| compound | system | method | remark | isotope shift of the harmonic wavenumber (¹⁵N in place of ¹⁴N at the defect's N) [cm-1] | isotope shift of the harmonic wavenumber (¹⁸O in place of ¹⁶O at an O 1.41 Å from the defect's N) [cm-1] |
|---|---|---|---|---|---|
| m-HfO2 | N substitutional on O (NO), charge +2, at a 3-fold site of O, C1 symmetry, local vibrational mode: the only one, mainly a stretch of O-N | r2SCAN meta-GGA | its lab check passed, but had no case like this | -17.9 | -23.2 |